missing oxygen atom near the interface of o-HfO2(100) on a-SiO2, 5.8 Å into the orthorhombic HfO2 from interface 1, at a site bonded to 3 Hf by HSE06 hybrid DFT (remark: one site in one model; this method missed its lab check) => vertical level above valence band of orthorhombic HfO2 (charge +1 to 0) 5.08 eV, relaxation energy after the vertical transition (charge +1 to 0) 0.99 eV, vertical level above valence band of orthorhombic HfO2 (charge 0 to +1) 3.05 eV, relaxation energy after the vertical transition (charge 0 to +1) 1.05 eV, mass-weighted displacement ΔQ between the charge states (+1/0) 3.7 amu^½ Å